Simulation summary

bare W(110) surface, reaction [Cl]* + Hf(NMe2)4 → NMe2* + [Cl]Hf(NMe2)3 (Hf(NMe2)4 = tetrakis(dimethylamido)hafnium) at a full inhibitor layer of dichlorodimethylsilane (bound by SiMe2Cl2 → SiC2H6* + 2 Cl*; 2.0 per nm²), surface cell area 1.48 nm²; optB88-vdW//r2SCAN+rVV10 (remark: not checked against measurements); reaction energy (from the separated reactants to the adsorbed products) -0.90 eV; reaction energy (from the separated reactants to the separated products) -0.24 eV
β-Si3N4(0001) with 6.0 OH and 6.0 NH per nm², carrying the product of O-H* + Mo(MeCp)(CO)2(NO) → O-Mo(CO)2(NO)* + MeCpH, reaction Mo(CO)2(NO)* + H2 → Mo(CO)(NO)(H2)* + CO, surface cell area 1.50 nm²; rev-vdW-DF2//r2SCAN+rVV10 (remark: not checked against measurements; the precursor's own reaction is doubtful; the slab has a lower form); reaction energy (from the separated reactants to the adsorbed products) 1.15 eV; reaction energy (from the separated reactants to the separated products) 1.30 eV; desorption energy of the gaseous product 0.16 eV
bare Mo(110) surface, reaction C12H28NSi* → CH2* + C11H26NSi* at a full inhibitor layer of (dimethylamino)dimethyl(octyl)silane (bound by SiMe2(nOct)(NMe2) → SiC12H28N* + ½ H2; 2.6 per nm²), surface cell area 1.54 nm²; r2SCAN+rVV10 (remark: this method missed its lab check on layers' densities and losses; the products may lie far above their lowest places); reaction energy (to the adsorbed products) 0.23 eV
bare Cu(111) surface, reaction Ru(acac)2(CO)2 → Ru(acac)(CO)2* + acac* (Ru(acac)2(CO)2 = bis(acetylacetonato)dicarbonylruthenium) at a full inhibitor layer of aniline (bound by aniline → C6H6N* + ½ H2; 5.4 per nm²), less one molecule per cell,, surface cell area 1.48 nm²; rev-vdW-DF2//r2SCAN+rVV10 (remark: not checked against measurements; a product has no bond to the surface, and might desorb; a surface atom is drawn up, over an unknown barrier; the inhibitors move aside, over an unknown barrier); reaction energy (from the separated reactants to the adsorbed products) 1.47 eV